Computed values

r²SCAN gives the (010) facet of Ni6PdCo5 [Cmmm] (15.7 Å slab) a total magnetic moment per atom of 1.20 Bohr magnetons per atom.
r²SCAN predicts that the (110) surface of TaMn2Si [Fm-3m] (4.1 Å film) has a total magnetic moment per atom of 1.00 Bohr magnetons per atom.
r²SCAN gives CrCoO4 [Cmcm] a total magnetic moment per atom of 0.50 Bohr magnetons per atom.
GGA-PBEsol gives the (100) facet of NiCo5Ir [I4mm] (3.8 Å slab) a total magnetic moment per atom of 1.42 Bohr magnetons per atom.
r²SCAN gives Ni3Rh4Ge [I4/mmm] a total magnetic moment per atom of 0.61 Bohr magnetons per atom.
r²SCAN predicts that CuCo3Ru [R3m] has a total magnetic moment per atom of 1.20 Bohr magnetons per atom.
GGA-PBEsol predicts that MnIr3 [Pm-3m] has a total magnetic moment per atom of 0.49 Bohr magnetons per atom.
r²SCAN+D3(BJ)-ATM gives the (001) facet of Ta2CuO6 [P-1] (11.9 Å slab) (remark: not the ground state) a total magnetic moment per atom of 0.11 Bohr magnetons per atom.
HSE predicts that the (11-20) facet of Mn3N [P-6m2] (5.1 Å slab) (remark: doubtful: the result may owe much to the strain of another method's geometry) has a total magnetic moment per atom of 3.03 Bohr magnetons per atom.
r²SCAN predicts that MnSrBa2SO5 [I4mm] has a total magnetic moment per atom of 0.10 Bohr magnetons per atom.
r²SCAN gives Ni3PtFe3Mn [Cm] (remark: not the ground state) a total magnetic moment per atom of 1.91 Bohr magnetons per atom.
r²SCAN gives the (100) surface of CrRh2Co [I4/mmm] (5.6 Å film) a total magnetic moment per atom of 1.38 Bohr magnetons per atom.
GGA-PBEsol gives Ga2Co3Fe [P4/mmm] a total magnetic moment per atom of 0.86 Bohr magnetons per atom.
HSE gives CrRb3F6 [Fm-3m] a total magnetic moment per atom of 0.30 Bohr magnetons per atom.
r²SCAN gives the (001) facet of Cu8Co [I4/mmm] (3.6 Å slab) a total magnetic moment per atom of 0.23 Bohr magnetons per atom.
GGA-PBEsol gives the (100) facet of FeMnCaSi2 [I-4m2] (7.7 Å slab) a total magnetic moment per atom of 0.70 Bohr magnetons per atom.